Computed values

## aluminum(III) oxide (Al₂O₃), Al primary knock-on atom (PKA), α-Al2O3 structure type, 6 coordinating O atoms, supercell of 190 atoms at 0 K, momentum imparted along [1 -0.81 -0.19 -0.49], 39° from the vector to a coordinating atom, Al atom 3.1 Å ahead lying 0.7 Å off the recoil line
r2SCAN molecular dynamics results
maximum displacement of the primary knock-on atom after a recoil of 11.9 eV: 1.58 angstrom
maximum displacement of the primary knock-on atom after a recoil of 14.3 eV: 1.71 angstrom
maximum displacement of the primary knock-on atom after a recoil of 17.2 eV: 1.83 angstrom
maximum displacement of the primary knock-on atom after a recoil of 20.6 eV: 1.96 angstrom
maximum displacement of the primary knock-on atom after a recoil of 24.8 eV: 2.09 angstrom
maximum displacement of the primary knock-on atom after a recoil of 29.7 eV: 2.21 angstrom

## magnesium monoxide (MgO) [Fm3̄m, cubic], Mg primary knock-on atom (PKA), struck atom coordinated to 6 O, 184 atoms per cell, 0 K, momentum transfer along [-0.03 0.87 1], 41° off the direction to a bonded atom, Mg lying 3.0 Å downrange at a lateral offset of 0.2 Å
r2SCAN molecular dynamics results
maximum displacement of the primary knock-on atom after a recoil of 39.1 eV: 3.03 angstrom
maximum displacement of the primary knock-on atom after a recoil of 42.8 eV: 3.09 angstrom